Computed values

H-terminated InP(001)-(2×2), neutral B atom on In's site, one H on each dimer, 1.39 nm² cell / rev-vdW-DF2//r²SCAN+rVV10 (remark: r2SCAN+rVV10 missed its lab check) / segregation energy from the tenth atomic layer to the second atomic layer (negative if favourable) -0.22 eV / segregation energy from the tenth atomic layer to the fourth atomic layer (negative if favourable) -0.58 eV / segregation energy from the tenth atomic layer to the sixth atomic layer (negative if favourable) -0.03 eV / segregation energy from the tenth atomic layer to the eighth atomic layer (negative if favourable) -0.17 eV